Calculated properties

1. baddeleyite (O₂Zr), N_O-Y_Zr, charge state +3, 3-fold coordinated O site, C1 symmetry: r2SCAN meta-GGA average distance between the defect N atom and 2 neighboring O atoms 1.361 angstrom, total spin moment m_spin 1 μB